Simulation summary

r2SCAN on HSE06 geometries gives Ga on Al's site next to Zn on Al's site in α-Al2O3 [R-3c] (charge +1, spin 1, about C1 symmetry, nucleus: O with 3 Al at 1.87 to 1.96 Å and 1 Zn at 1.92 Å, 2.76 Å from the atom with the most spin) (remark: HSE06, which gave the structure, may spread the hole too far) a quadrupole coupling eQVzz/h of ¹⁷O of -4.39 MHz and a net spin on the atom (in its Voronoi cell) of 0.165 electrons.
LAK on r2SCAN geometries predicts that a Ga atom (bonded to 5 O; 2.85 Å from the defect) at interstitial H (charge -1; as a hydroxyl; nearest metals Ga at 2.4 Å, Ga at 2.4 Å, Ga at 2.6 Å, Ga at 2.6 Å and Ga at 2.6 Å) in amorphous Ga2O3 (remark: such values missed their lab check; a learned potential made the glass; metals trap two of the electrons; includes a lasting rearrangement of the glass; the sign means little, as η is near 1) has a quadrupole coupling C_Q of ⁷¹Ga of 8.4 MHz.
optB88-vdW//rev-vdW-DF2 predicts that SiF3I on the mixed cobalt/silicon-terminated CoSi2 (110) surface (remark: the same calculation in rev-vdW-DF2 missed its lab check) has an adsorption energy (negative if bound) of -0.59 eV and a formation energy (against HF(g), SiH4(g), HI(g) and H2(g)) of -5.18 eV.
r2SCAN+rVV10 gives an O vacancy near the interface of SiO2 on Si(001) (5.9 Å into the amorphous SiO2 from interface 1, total charge 0, reaction: Si-Si + HCl → Si-Cl + H-Si) (remark: one path at one site in one model; may include a change elsewhere in the stack; not checked against measurements) an energy of the initial state relative to the neutral site alone and HCl in the gas of 0.08 eV, an energy of the transition state relative to the neutral site alone and HCl in the gas of 2.03 eV and an energy of the final state relative to the neutral site alone and HCl in the gas of 0.50 eV.
optB86b-vdW on r2SCAN geometries gives Zn diffusing by the vacancy mechanism in molybdenum silicide (Mo3Si) [Pm-3n, #223] (Mo-site substitutional–vacancy pair, vacancy also on the Mo site) (remark: not checked against measurements) a solute-vacancy binding energy (positive if they attract) of 0.69 eV.
rev-vdW-DF2 gives CH3OH adsorbed on CH3-precovered Ru(0001) with 5.9 CH3 per nm² (cell cross-section 1.02 nm^2) (remark: this method missed its lab check on clean surfaces) an adsorption energy (negative if bound) of -0.46 eV and a change in adsorption energy from the clean surface (positive if weaker) of 0.30 eV.
DD-r2SCAN predicts that O on As's site in zinc-blende GaAs [F-43m] (net spin 0 μB at charge +1 and 1 μB at charge 0) (remark: one charge is never the lowest (negative U)) has a transition level above valence band (+1/0) of 0.98 eV and a transition level below conduction band (+1/0) of 0.37 eV. Measurements on GaAs (F-43m) find a defect level below the conduction band of 1.2 eV (for O, deep donor, one of two levels detected together) and a defect level below the conduction band of 0.14 eV (for O, donor, shallower of two oxygen levels).
HSE06 on r2SCAN geometries predicts that an O atom (bonded to 2 In, 1 Ga and 1 Zn; 3.56 Å from the defect) at an O vacancy (charge 0; the missing O was bonded to 3 Ga; nearest metals Ga at 1.5 Å, Ga at 1.7 Å, Ga at 2.5 Å, Ga at 3.3 Å and Ga at 3.5 Å) in amorphous In-Ga-Zn oxide (In:Ga:Zn = 1:4:1) (remark: such values missed their lab check; a learned potential made the glass; the sign means little, as η is near 1) has a quadrupole coupling C_Q of ¹⁷O of -2.59 MHz.
rev-vdW-DF2 gives the surface reaction NiCl(ads) → Ni(ads) + Cl(ads) on Al-terminated NiAl(100) a Ni-Cl distance in the transition state (breaking bond) of 2.93 Å, a magnitude of the transition state's imaginary frequency (rigid slab) of 95 cm-1, a net Bader charge on the adsorbate in the transition state of -2.32 e and a zero-point correction to the forward barrier of -0.01 eV.
RPBE predicts that diffusion of zinc along the Σ3 (111)[1-10] symmetrical tilt grain boundary in face-centered cubic rhodium (remark: the same calculation in r2SCAN missed its lab check) has an activation energy including any defect formation (along [1-10]) of 2.94 eV, an activation energy including any defect formation (along [11-2]) of 2.94 eV, an activation energy in the easiest direction minus the bulk's of -0.30 eV and an activation energy in the easiest direction minus the bulk's, plus the segregation energy of -0.39 eV.
ωB97M-V/SMD//B3LYP-D4 with 12 explicit outer waters and a learned potential's vibrations gives the aqueous conversion of [Ce(C2H3O3)(H2O)7]²⁺ (dodecahedral, doublet, ligand bound by 1 carboxyl O, protonated at alcohol O) to [Ce(C2H3O3)(H2O)7]²⁺ (square antiprismatic, doublet, ligand bound by 1 carboxyl O, protonated at alcohol O) (ligand, in any protonation state: glycolate) (remark: not checked against measurements; unsure by about 10 kJ/mol) a standard Gibbs energy change at 25 °C of 21.0 kJ/mol.
r2SCAN molecular dynamics gives the recoil ejection of SiF(OH) from the surface of α-quartz SiO2(0001) with a geminal-silanol density of 9.7 nm⁻², plus 0.7 HF/nm² (18.82 eV kick of the SiF(OH) group as a whole away from the surface along its normal, attached through 2 Si-O bonds, Si 3.17 Å below the topmost atom, 1.44 nm² cell at 0 K, one trajectory, fragment = kicked atoms with any co-departing ligands, minus dropped ones) (remark: may be off, as the trajectory didn't conserve energy well) a magnetic moment within the departing fragment's atomic spheres (at 7.22 fs) of 0.00 μB, a magnetic moment within the departing fragment's atomic spheres (at 14.74 fs) of 0.00 μB, a magnetic moment within the departing fragment's atomic spheres (at 24.45 fs) of 0.00 μB, a magnetic moment within the departing fragment's atomic spheres (at 38.94 fs) of 0.00 μB, a magnetic moment within the departing fragment's atomic spheres (at 62.89 fs) of 0.00 μB and a magnetic moment within the departing fragment's atomic spheres (at 95.36 fs) of 0.00 μB.
LDA on r2SCAN+rVV10 geometries gives a short-circuited capacitor of tetragonal P4mm PbTiO3 (001) between a SrO-terminated SrRuO3(001) bottom electrode and an Ag(001) top electrode (17 cation planes, TiO2-terminated, cubic perovskite SrRuO3 and fcc Ag electrodes strained to the film, abrupt single-domain model, P down, away from the top interface) (remark: not checked against measurements; the top electrode is strained by up to 5.0%; sensitive to the k-mesh; carriers spilled into the film in r2SCAN+rVV10, so barriers and fields reflect a pinned band edge, not the interface) an out-of-plane electric field in the film (negative if it opposes the polarization) of -3.3 MV/cm.
r2SCAN with a full core hole gives an O atom (neighbours Ga at 1.85 Å (which has 4 O), Zn at 1.93 Å (5 O), Zn at 1.93 Å (4 O)) in amorphous In-Ga-Zn-O (In:Ga:Zn = 1:1:4) (pristine, quenched model 5, 1 eV broadening, energies calibrated against the measured ZnO peak) (remark: not checked against measurements; a learned potential made the glass) a peak cross-section of the O K-edge absorption (1st of 4 peaks) of 1.10 Mb, a peak cross-section of the O K-edge absorption (2nd of 4 peaks) of 0.95 Mb, a peak cross-section of the O K-edge absorption (3rd of 4 peaks) of 0.52 Mb and a peak cross-section of the O K-edge absorption (4th of 4 peaks) of 0.38 Mb.
DD-PBE0 on HSE06 geometries gives the Ga–Ga complex (Ga_Zr–Ga_Zr) in baddeleyite (ZrO2) (charge -1, spin 1/2, about C1 symmetry, nucleus: Ga with 4 O at 1.91 to 1.94 Å, part of the defect, 2.61 Å from the atom with the most spin) (remark: this charge is never the stable one) a quadrupole coupling eQVzz/h of ⁶⁹Ga of 32.8 MHz and a net spin on the atom (in its Voronoi cell) of -0.005 electrons.
RPBE//r2SCAN+rVV10 gives the removal of one surface atom as H2O(g) on initially bare (111)-oriented Cu2O after a surface uptake of 7.3 × 10¹⁴ HBr/cm² (1.24 nm^2 surface supercell) (remark: not checked against measurements; a rebuilt layer, which a real surface needn't reach; an upper bound) a removal energy (at the easiest site found, with any ligands taken from the surface) of -0.04 eV.